Calculated properties

crystal	symmetry	system	theory	remark	result
Ti$_3$B$_4$	Immm	-	RPBE	not checked against measurements	ρ₀λ product along a (constant mean free path approximation) 8.74 ×10⁻¹⁶ Ω m²; ρ₀λ product along b (constant mean free path approximation) 19.5 ×10⁻¹⁶ Ω m²; ρ₀λ product along c (constant mean free path approximation) 21.3 ×10⁻¹⁶ Ω m²; orientation-averaged ρ₀λ figure of merit in the constant-mean-free-path approximation 14.1 ×10⁻¹⁶ Ω m²
Lu$_3$BC$_3$	Cmcm	r2SCAN structure, axes a < b < c	r2SCAN	-	ρ₀λ product along a (constant mean free path approximation) 55.1 ×10⁻¹⁶ Ω m²; ρ₀λ product along b (constant mean free path approximation) 53.7 ×10⁻¹⁶ Ω m²; ρ₀λ product along c (constant mean free path approximation) 53.9 ×10⁻¹⁶ Ω m²; resistivity scaling figure of merit ρλ (constant-λ approximation, from orientation-averaged σ) 54.2 ×10⁻¹⁶ Ω m²
L12 Pt$_3$In	Pm$\bar{3}$m	r2SCAN structure	HSE06	-	ρλ at constant λ 10.2 ×10⁻¹⁶ Ω m²
TaMoN	P4/nmm	-	RPBE	not checked against measurements; the lattice has imaginary phonons at 295 K in one or more functionals	ρ₀λ product along a (constant mean free path approximation) 9.40 ×10⁻¹⁶ Ω m²; ρ₀λ product along c (constant mean free path approximation) 76.0 ×10⁻¹⁶ Ω m²; orientation-averaged ρ₀λ figure of merit in the constant-mean-free-path approximation 13.3 ×10⁻¹⁶ Ω m²
tetragonal MoSi$_2$	-	-	HSE06	not checked against measurements	ρ₀λ product along a (constant mean free path approximation) 76.1 ×10⁻¹⁶ Ω m²; ρ₀λ product along c (constant mean free path approximation) 66.8 ×10⁻¹⁶ Ω m²; orientation-averaged ρ₀λ figure of merit in the constant-mean-free-path approximation 72.7 ×10⁻¹⁶ Ω m²
Ca$_5$Cu$_2$Cd	I4/mcm	r2SCAN structure	PBEsol	-	ρ₀λ product along a (constant mean free path approximation) 19.8 ×10⁻¹⁶ Ω m²; ρ₀λ product along c (constant mean free path approximation) 28.2 ×10⁻¹⁶ Ω m²; resistivity scaling figure of merit ρλ (constant-λ approximation, from orientation-averaged σ) 22.0 ×10⁻¹⁶ Ω m²
fcc Ir	Fm-3m	-	TASK	not checked against measurements	ρλ at constant λ 3.71 ×10⁻¹⁶ Ω m²
YTe$_3$	Cmcm	r2SCAN structure, axes a < c < b	PBEsol	without dispersion, so weakly bound layers or chains may lie too far apart	ρ₀λ product along a (constant mean free path approximation) 13.9 ×10⁻¹⁶ Ω m²; ρ₀λ product along b (constant mean free path approximation) 3350 ×10⁻¹⁶ Ω m²; ρ₀λ product along c (constant mean free path approximation) 13.9 ×10⁻¹⁶ Ω m²; resistivity scaling figure of merit ρλ (constant-λ approximation, from orientation-averaged σ) 20.9 ×10⁻¹⁶ Ω m²
SrNi$_4$Sn$_2$	I4/mcm	r2SCAN structure	r2SCAN+SOC	-	ρ₀λ product along a (constant mean free path approximation) 19.5 ×10⁻¹⁶ Ω m²; ρ₀λ product along c (constant mean free path approximation) 10.9 ×10⁻¹⁶ Ω m²; resistivity scaling figure of merit ρλ (constant-λ approximation, from orientation-averaged σ) 15.4 ×10⁻¹⁶ Ω m²
CaCu$_2$Ge$_2$	I4/mmm	r2SCAN structure	HSE06	-	ρ₀λ product along a (constant mean free path approximation) 14.7 ×10⁻¹⁶ Ω m²; ρ₀λ product along c (constant mean free path approximation) 9.67 ×10⁻¹⁶ Ω m²; resistivity scaling figure of merit ρλ (constant-λ approximation, from orientation-averaged σ) 12.5 ×10⁻¹⁶ Ω m²
SrPdGa$_3$	Cmcm	r2SCAN structure, axes c < a < b	HSE06	-	ρ₀λ product along a (constant mean free path approximation) 21.7 ×10⁻¹⁶ Ω m²; ρ₀λ product along b (constant mean free path approximation) 28.1 ×10⁻¹⁶ Ω m²; ρ₀λ product along c (constant mean free path approximation) 18.9 ×10⁻¹⁶ Ω m²; resistivity scaling figure of merit ρλ (constant-λ approximation, from orientation-averaged σ) 22.3 ×10⁻¹⁶ Ω m²
MnP-type ZrTe	-	r2SCAN structure, axes b < c < a	PBEsol	-	ρ₀λ product along a (constant mean free path approximation) 39.6 ×10⁻¹⁶ Ω m²; ρ₀λ product along b (constant mean free path approximation) 29.4 ×10⁻¹⁶ Ω m²; ρ₀λ product along c (constant mean free path approximation) 43.6 ×10⁻¹⁶ Ω m²; resistivity scaling figure of merit ρλ (constant-λ approximation, from orientation-averaged σ) 36.5 ×10⁻¹⁶ Ω m²